InV4Te8 in F-43m, No. 216 by r2SCAN+rVV10 → plasma frequency 0.14 eV, rms Fermi velocity 1.22 ×10⁵ m/s, spin polarisation of current -90 %